Calculated properties

Formula & Symmetry & Case & Method & Calculated lowest direct band-gap energy E$_{dir}$ [eV] & measured \\
\hline
zinc-blende beryllium monosulfide & - & uniaxial strain ε = -2% along [001] & HSE06 hybrid DFT & 6.847 & - \\
monoclinic distrontium diphosphate (Sr$_2$P$_2$O$_7$) & C2/m & - & DSH & 9.562 & - \\
cubic Sr$_6$SnSiNF & F-43m & - & HSE06 hybrid DFT & 0.378 & - \\
orthorhombic tungstia & Pbcn & under 9 GPa pressure & HSE06 hybrid DFT & 2.951 & WO3 (P21/c) at ambient pressure: smallest direct gap 3.5 eV (direct optical gap, photoelectrochemical) \\